First-principles data

- AlN(0001), with three F for every four top Al atoms, etch step *AlF + HF(g) → *AlF-F + H (on 1 N) (HF splitting its H-F bond), at a site with one Al that starts bonded to F at 1.67, N at 1.91, N at 1.93 and N at 1.93 Å, 1.00 nm² cell: HSE06-D3(BJ)//r²SCAN+rVV10 (remark: not checked against measurements; other bonds change too; the polar slab has an unscreened field) reaction energy of the same dissociation, from separated reactants to the lowest product found (bonding may differ from the equation) -1.32 eV